Calculated properties

VNbWRu3 (P4mm), +1.6% (001) biaxial strain, out-of-plane dimension fixed; OFR2; DOS near EF (about ±0.2 eV) 0.897 states/eV per atom
CaCrF6 (Fm-3m), lattice fixed to that of CaTiF6; OFR2; DOS near EF (about ±0.2 eV) 0.939 states/eV per atom; spin polarization near the Fermi level 100 %; highest spin magnetic moment among all atomic sites 1.928 μ_B
Ti3Sn (Pm-3m), +1.2% equibiaxial strain in (110); LDA; DOS near EF (about ±0.2 eV) 1.460 states/eV per atom; average band velocity magnitude at EF 1.915 10⁵ m/s; energy relative to the unstrained structure 3.687 meV atom⁻¹; average in-plane stress (tensile positive) 2.800 GPa
ZrPd5Ga (P4/mmm); rSCAN; DOS near EF (about ±0.2 eV) 0.164 states/eV per atom
Pt2Ge3 (P-3m1); PBEsol; DOS near EF (about ±0.2 eV) 0.468 states/eV per atom
Ca2TaO4 (I4/mmm), on the lattice of Sr2TaO4; WC; DOS near EF (about ±0.2 eV) 0.427 states/eV per atom
Mn2PdNiSb2 (R3m), +2% equibiaxial strain in (0001); r²SCAN; DOS near EF (about ±0.2 eV) 0.307 states/eV per atom; spin polarization near the Fermi level 42.24 %; highest spin magnetic moment among all atomic sites 4.066 μ_B
ThBi (R-3m), +2% [0001] uniaxial strain, lateral dimensions fixed; OFR2; DOS near EF (about ±0.2 eV) 1.060 states/eV per atom; average band velocity magnitude at EF 5.487 10⁵ m/s
Ni5Au (P4/mmm); LDA; DOS near EF (about ±0.2 eV) 1.628 states/eV per atom; spin polarization near the Fermi level -69.41 %; highest spin magnetic moment among all atomic sites 0.582 μ_B
NbVCl6 (Fm-3m); SCAN; DOS near EF (about ±0.2 eV) 0.537 states/eV per atom; spin polarization near the Fermi level -99.84 %; highest spin magnetic moment among all atomic sites 2.441 μ_B
PtNi2Ga (I-4m2); LDA; DOS near EF (about ±0.2 eV) 1.260 states/eV per atom; average band velocity magnitude at EF 2.129 10⁵ m/s
Pd5In (Cmmm), +2.4% shear strain between [010] and [100]; optPBE-vdW; DOS near EF (about ±0.2 eV) 0.901 states/eV per atom